First-principles data

ωB97M-V//r2SCAN+rVV10 run on adsorbate-free anatase TiO2(101), reaction HfCl4 → HfCl3* + Cl* (dissociative adsorption), 1.16 nm² cell (remark: not checked against measurements) finished: binding energy before reaction (negative if bound) = -2.72 eV, energy of the product relative to the separated reactants = -1.93 eV, E(product, best site found) − E(separated reactants) = -2.22 eV